{"formula": "the gas-phase reaction YEtCl2 → YCl2 + Et", "xc": "PBE0-D3(BJ)", "Y-C distance to the leaving ligand in the reactant [Å]": 2.285, "total Wiberg-Mayer bond order to the leaving ligand": 0.77, "relaxed force constant of the bond that breaks [N/m]": 170, "Bader charge on the leaving ligand in the reactant [e]": -0.57, "electronic dissociation energy to unrelaxed fragments [kJ/mol]": 309}